Calculated properties

HSE03 gives ScAlN2 (P4/nmm) (+0.8% biaxial strain in the (001) plane) a calculated band gap of 1.07 eV.

r²SCAN gives zinc-blende SnGe (-3% biaxial strain in the (001) plane) a calculated band gap of 0.00 eV.

LDA (VWN) gives CoNiSi4 (No. 166) a calculated band gap of 0.00 eV.

PBEsol gives TaHfCN (No. 123) a calculated band gap of 0.00 eV.